Formula & Case & Method & Remark & Mo 3d core-level binding energy shift from the defect-free crystal [eV] & Initial-state component of the molybdenum 3d XPS chemical shift, referenced to the defect-free host [eV] & Final-state term of the Mo 3d CLS (referenced to the defect-free bulk) [eV] \\
\hline
2H-moly disulfide & pair made of a S vacancy and O substituting for S, 2H polytype, at the measured lattice, charge 0, atom: Mo with 1 O at 2.04 Å and 4 S at 2.39 to 2.40 Å, 2.0 Å from the defect & r²SCAN ΔSCF & such values missed their lab check, which had only other elements & 0.08 & 0.17 & -0.09 \\